monoclinic bismuth scandium oxide (C2/c), interstitial Li (Liᵢ) by the study of a defect (r2SCAN, against HSE06's band edges, with one trapped carrier's self-interaction removed) → defect formation energy at mid-gap under the most favorable growth conditions 0.93 eV, interstitial E_f at E_F = E_g/2 (elemental chemical potential) -1.34 eV
monoclinic Ag₂GaSe₃ (Cc) by r2SCAN+rVV10 → average volume per atom 24.8 Å³ per atom
orthorhombic MnFeAl₄ (Cmmm) by r2SCAN → largest atomic magnetic moment 3.06 μ_B, spontaneous magnetization 0.00 T, absolute spin polarisation at the Fermi level 0.00 %, FM stabilisation energy against the most favourable competing order -65.3 meV per magnetic atom
monoclinic AgCuGa₂Te₂Se₂(110) surface (C2) by r2SCAN+rVV10 → surface energy per unit area 0.44 J m⁻²
C40 titanium disilicide by r2SCAN → mass per unit volume 4.12 g cm⁻³, decomposition energy ΔE_d (compound minus competing phases) 39 meV per atom, cohesive energy 5.17 eV atom⁻¹, density of states at the Fermi level 0.39 per eV per atom; vs measured: TiSi2 (Fddd): density 4.07 g/cm³
orthorhombic oxygen difluoride (Pnma) by r2SCAN+rVV10 → heat of formation -0.03 eV atom⁻¹
tetragonal BaTl₂Sb (P4mm) by RPA on RPBE's orbitals, for r2SCAN+rVV10's lowest face → RPA surface energy 0.46 J m⁻²
UIrGe2 (Immm) by r2SCAN → shear modulus 59 GPa, Young's modulus E 154 GPa